Compound & Case & Method & Remark & log10(k1/s⁻¹), forward step, T = 200 °C & log10(k1/s⁻¹), forward step, T = 300 °C & log10(k1/s⁻¹), forward step, T = 400 °C \\
\hline
reaction Ru(dmpd)2* → Ru(CH3C(CH2)CHC(CH2)CH2)(dmpd)* + H* on Ru(10-15) precovered with 11.8 H per nm² & 1.69 nm² cell, dmpd: 2,4-dimethylpentadienyl & harmonic transition-state theory on rev-vdW-DF2 & this method missed its lab check on clean surfaces' barriers; an adsorbed state may be short-lived; may be too fast, as any rise to the separated fragments isn't counted & 6.4 & 7.5 & 8.4 \\
the reaction IrCp(CO)2* → Ir(cyclo[CCHCHCHCH])(CO)2* + H* on Ir(111) precovered with 5.0 O per nm² & 1.61 nm² cell & harmonic transition-state theory on RPBE//rev-vdW-DF2 & an adsorbate's ring lies on the surface, and has nearly left its metal; may be too fast, as any rise to the separated fragments isn't counted & 8.7 & 9.6 & 10.2 \\